First-principles data

Crystal  Symmetry  Case  Method  Remark  Result
RuCuAl4  R-3m  neutral Cu vacancy, 24-atom cell, from the pure elements  DFT-LDA  doubtful: it includes the strain energy of another functional's geometry  formation energy 1.09 eV
CoIrNi2Si4  P21/m  -  GFN1-xTB (tight binding)  doubtful: it relaxed to a cell whose proportions differ from the given one's by over 8%  G_H 50.97 GPa; E_VRH 134.9 GPa; Γ-point frequency of the computational cell's topmost phonon branch 364.8 cm⁻¹; Poisson's ratio (Hill) 0.323; polycrystalline P-wave velocity 5.197 km/s; shear sound speed (polycrystalline) 2.656 km/s